DFT results

formula  symmetry  method  remark  result
hexagonal Nb₃TaS₈  P6̄m2  vdW-DF-cx  -  ρ 5.16 g/cm^3; energy relative to the most stable decomposition products 17 meV per atom; density of states at the Fermi energy 0.91 per eV per atom
Ge2Se3  Cmcm  r2SCAN+rVV10  -  magnetization M 0.0 μB per atom
cubic BiRhTi  F4̄3m  r2SCAN  -  incompressibility 138 GPa
monoclinic Nb₆Ta₂InS₂₄  C2/m  vdW-DF-cx  -  heat of formation -0.9 eV/atom
rhombohedral BiDy₆O₁₂  R3̄  HSE06  4f levels left out  computed minimum direct energy gap 1.44 eV
orthorhombic WScGdO₆  Pna2₁  r2SCAN with the gap of HSE06, with independent particles  -  imaginary refractive index k of the film at 193 nm 1.26; n_film(193 nm) 2.20
tetragonal Cr₄YLa₃O₁₆  P4̄m2  r2SCAN+U  -  magnetization M 0.0 μB per atom
calcite-type aluminium orthoborate  -  HSE06  -  computed Eg 7.9 eV